Q: What does r2SCAN give for B2 IrAl (space group Pm-3m) (-2.25% uniaxial strain along [001])?
A: The cell volume per atom is 13.3 A^3/atom.